crystal  symmetry  method  volumetric mass density [g/cm^3]  decomposition energy ΔE_d (compound minus competing phases) [meV/atom]  cohesive energy per atom [eV/atom]  measured
orthorhombic MoO₄H₂  Fmm2  r2SCAN  3.54  50  4.68  MoO4H2 (phase not stated): density = 3.112 g/cm³
triclinic CdMgB₂O₅  P1  r2SCAN  4.32  34  5.68  -